Calculated properties

Calculations on the recoil ejection of CuI from the surface of surface obtained by adding 1.5 I atoms per nm² to bare Cu(111) (kick along the outward normal to the group CuI as a whole with ligands that it shared with its neighbours, which has 9 Cu-Cu and 2 I-Cu bonds to the surface and whose Cu lies 2.22 Å below the highest atom, 0.66 nm² cell at 0 K) with RPBE on r2SCAN geometries (remark: the same calculation in r2SCAN missed its lab check on differences between elements' cohesive energies) yield an unrelaxed removal energy of neutral CuI (all atoms fixed) of 3.27 eV.